DFT results

## TlLuTe2 (space group R-3m)
r²SCAN results
non-SOC r2SCAN band gap: 0.77 eV

## Y4Pt3Zn (space group Imm2)
r²SCAN results
zinc electric field gradient (Vzz): 3.07 ×10²¹ V/m²
η of the EFG at Zn: 0.94
magnitude of CQ(Zn): 9.04 MHz
position of the highest-frequency peak in the zinc NQR spectrum: 2.42 MHz

## Y2Ni3GaGe4 (space group P-4m2)
r²SCAN results
formation enthalpy: -0.66 eV/atom

## ScCu4Si2 (space group P4_2/mnm)
r²SCAN results
resistivity–mean free path product along the worst axis: 20.9 ×10⁻¹⁶ Ω m²

## BaSeS3 (space group P2_1/m)
r2SCAN + SOC results
spin-splitting energy ΔE (VB): 0.00 meV
linear spin-splitting coefficient for holes: 0.00 eV Å
conduction-band spin splitting Δc: 0.00 meV
conduction-band spin-splitting coefficient α: 0.00 eV Å

## Gd2VO4(PO4) (space group I-4m2)
HSE06 results
calculated band gap: 4.64 eV

## Ag2NiF4 (space group Pbam)
r2SCAN+U results
CBM effective mass: 0.53 mₑ

## CaScAu2Si2 (space group P-6m2)
r²SCAN results
formation enthalpy: -0.76 eV/atom

## Y2MgIr2 (space group C2/c)
r²SCAN results
resistivity–mean free path product along the worst axis: 41.7 ×10⁻¹⁶ Ω m²

## CsNaCdCl4 (space group P2_1/m)
r2SCAN+rVV10 shifted to the HSE06 gap results
direct optical absorption onset E_onset at 1 μm⁻¹: 5.32 eV
calculated absorption edge offset above Eg: 0.06 eV
direct optical absorption onset E_onset at 10 μm⁻¹: 5.86 eV
coefficient of direct absorption for 589 nm light: 0.00 per μm
ideal solar cell efficiency η (thickness L = 0.5 μm, direct absorption): 0.0 %

## BiGaO3 (space group R3c)
r²SCAN results
modulus of elasticity in shear: 39.2 GPa
modulus of elasticity in tension: 106 GPa
Poisson's coefficient ν: 0.35
mass density: 8.95 g/cc
K: 113 GPa
elastic anisotropy index Aᵁ: 9.2

## LaAu4Al8Si (space group P4mm)
r²SCAN results
modulus of elasticity in shear: 52.3 GPa
modulus of elasticity in tension: 136 GPa
Poisson's coefficient ν: 0.30
mass density: 7.41 g/cc
K: 112 GPa
elastic anisotropy index Aᵁ: 0.21